Computed values

crystal	symmetry	functional	result
ordered MgGeAs1.5P0.5	C2, monoclinic	DFT-r2SCAN	average distance between P and its 4 nearest neighbours 2.443 angstrom; average distance between As and its 4 nearest neighbours 2.522 angstrom
HgPO2I	P21/m, monoclinic	HSE06+D3	average distance between P and its 4 nearest neighbours 1.855 angstrom
α-BaZrP2O8	-	DFT-HSE06	average distance between P and its 4 nearest neighbours 1.534 angstrom
B4AsP3	Cm	DFT-r2SCAN	average distance between P and its 4 nearest neighbours 1.977 angstrom; average distance between As and its 4 nearest neighbours 2.036 angstrom
ordered Ga0.25Al0.75P0.75As0.25	Pm, monoclinic	DFT-r2SCAN	average distance between P and its 4 nearest neighbours 2.379 angstrom
Ga2Al2B2Sb3P3	C2, monoclinic	DFT-r2SCAN	average distance between P and its 4 nearest neighbours 2.270 angstrom; average distance between Sb and its 4 nearest neighbours 2.524 angstrom
In4Ga2AsP3Sb2	P1	DFT-r2SCAN	average distance between P and its 4 nearest neighbours 2.517 angstrom
ordered In0.2Al0.8P	Cm, monoclinic	DFT-r2SCAN	average distance between P and its 4 nearest neighbours 2.409 angstrom
Cd2GeSiAs2P2	C2	DFT-r2SCAN	average distance between P and its 4 nearest neighbours 2.446 angstrom; average distance between As and its 4 nearest neighbours 2.512 angstrom
Ga6PN3Sb2	Cm, monoclinic	DFT-r2SCAN	average distance between P and its 4 nearest neighbours 2.315 angstrom; average distance between N and its 4 nearest neighbours 2.071 angstrom